DFT results

According to r2SCAN+rVV10, monoclinic iron tantalum telluride FeTaTe3 (space group P2_1/m) has a G-modulus of 22 GPa and a modulus of elasticity in tension of 52 GPa.
At the r²SCAN level, tetragonal Li2MoSiN4 (space group I-4) shows a G-modulus of 63 GPa and a modulus of elasticity in tension of 154 GPa.
According to r²SCAN, cubic Na3Li29Cu10Al22 intermetallic (space group I-43m) has a G-modulus of 38 GPa and a modulus of elasticity in tension of 92 GPa.
According to r2SCAN+rVV10, rhombohedral cesium sodium tin antimonide CsNaSn2Sb2 (space group R3m) has a G-modulus of 16 GPa and a modulus of elasticity in tension of 39 GPa.
At the r²SCAN level, tetragonal SrMg2Ag4 intermetallic (space group I4/mmm) shows a G-modulus of 22 GPa and a modulus of elasticity in tension of 59 GPa.
At the r2SCAN+rVV10 level, pyrite-type MgTe2 (space group Pa-3) shows a G-modulus of 26 GPa and a modulus of elasticity in tension of 66 GPa.
At the r2SCAN+rVV10 level, tetragonal Li2CaYPd2PbBi (space group P-4m2) shows a G-modulus of 34 GPa and a modulus of elasticity in tension of 88 GPa.
At the LDA level, cubic strontium molybdenum oxide SrMoO3 (space group Pm-3m) shows a G-modulus of 90 GPa and a modulus of elasticity in tension of 238 GPa. When it is measured, the shear modulus is 70 GPa (cubic perovskite).
At the r2SCAN+U level, triclinic copper vanadium oxide Cu5V2O8 (space group P-1) shows a G-modulus of 18 GPa and a modulus of elasticity in tension of 48 GPa.
At the r²SCAN level, ilmenite NiTiO3 (space group R-3) shows a G-modulus of 92 GPa and a modulus of elasticity in tension of 239 GPa.
At the r²SCAN level, triclinic La4Be5B11O27F (space group P1) shows a G-modulus of 118 GPa and a modulus of elasticity in tension of 287 GPa.
According to r2SCAN+U, triclinic manganese chromium vanadium oxide MnCrVO6 (space group P-1) has a G-modulus of 55 GPa and a modulus of elasticity in tension of 139 GPa.
According to r²SCAN, orthorhombic tin germanide Sn2Ge (space group Pnna) has a G-modulus of 27 GPa and a modulus of elasticity in tension of 68 GPa.
According to r2SCAN+U, monoclinic strontium tungsten oxide Sr2W2O7 (space group C2/c) has a G-modulus of 84 GPa and a modulus of elasticity in tension of 213 GPa.
According to r²SCAN, monoclinic lithium palladium oxide LiPd4O5 (space group P2/m) has a G-modulus of 37 GPa and a modulus of elasticity in tension of 103 GPa.
At the r²SCAN level, LiTiB4 (space group P6/mmm) shows a G-modulus of 122 GPa and a modulus of elasticity in tension of 286 GPa.
At the r²SCAN level, cubic nickel antimonide Ni3Sb (space group Pm-3m) shows a G-modulus of 71 GPa.
According to r²SCAN, rhombohedral magnesium copper germanide Mg2Cu3Ge (space group R-3m) has a G-modulus of 63 GPa and a modulus of elasticity in tension of 158 GPa.
According to r²SCAN, In2PbSnBi2 (space group P-6m2) has a G-modulus of 19 GPa and a modulus of elasticity in tension of 50 GPa.
At the r²SCAN level, rhombohedral rubidium yttrium scandium sulfide Rb2YScS4 (space group R-3m) shows a G-modulus of 30 GPa and a modulus of elasticity in tension of 76 GPa.
At the r²SCAN level, tetragonal Nb9AuIn intermetallic (space group I4mm) shows a G-modulus of 34 GPa and a modulus of elasticity in tension of 97 GPa.
At the r²SCAN level, Zn2SnS4 (space group I-42m) shows a G-modulus of 25 GPa and a modulus of elasticity in tension of 62 GPa.
According to r2SCAN+rVV10, monoclinic K4(O2)F2 (space group C2/m) has a G-modulus of 17 GPa and a modulus of elasticity in tension of 44 GPa.
At the r2SCAN+D4 level, rhombohedral AlSiSe (space group R-3m) shows a G-modulus of 22 GPa and a modulus of elasticity in tension of 56 GPa.
At the r²SCAN level, cubic KCuZn12 intermetallic (space group Fm-3c) shows a G-modulus of 50 GPa and a modulus of elasticity in tension of 124 GPa.
According to r²SCAN, orthorhombic ZnSiO3 (space group Pnma) has a G-modulus of 157 GPa and a modulus of elasticity in tension of 397 GPa.
According to r²SCAN, tetragonal SnP has a G-modulus of 42 GPa and a modulus of elasticity in tension of 105 GPa.
At the r²SCAN level, rhombohedral BC2N (space group R3m) shows a G-modulus of 462 GPa and a modulus of elasticity in tension of 1006 GPa. Measurements on BC2N (cubic (c-BC2N)) find a shear modulus of 238 GPa (polycrystal, nanostructure, nanocrystalline, Brillouin scattering).
According to r²SCAN, tetragonal ErCo2B2C (space group I4/mmm) has a G-modulus of 88 GPa and a modulus of elasticity in tension of 228 GPa.
According to r²SCAN, Sc3ZrC3O (space group Pmmm) has a G-modulus of 126 GPa and a modulus of elasticity in tension of 309 GPa.
According to r²SCAN, trigonal KHf2Ni2BiSb2 (space group P3m1) has a G-modulus of 34 GPa and a modulus of elasticity in tension of 86 GPa.
At the r²SCAN level, cubic barium zinc hafnium oxide Ba7Zn6Hf4O21 (space group F-43m) shows a G-modulus of 42 GPa and a modulus of elasticity in tension of 110 GPa.